Calculated properties

Compound; Symmetry; Functional; Result
Au2 Pd1 Pt1; R3m, #160; r2SCAN; "average QTAIM atomic volume of Pd 15.2 Å^3; average QTAIM atomic volume of Pt 16.8 Å^3; average QTAIM atomic volume of Au 16.5 Å^3"
Rh1 S8 V4; P-1, #2; r2SCAN; ρλ product along the least favorable axis 461 ×10⁻¹⁶ Ω m²